Computed values

[DFT-HSE06] m-hafnium oxide, complex formed by indium substituting for hafnium and an oxygen monovacancy (InHf–VO), O site type: 3 × Hf at mean 2.08 Å, spin polarization 1 μB at q = +2 and 0 μB at q = +1: configuration-coordinate difference ΔQ between the q = +2 and q = +1 equilibrium geometries = 3.19 amu^½ Å, largest single-atom relaxation between charge states +2 and +1 = 0.26 Å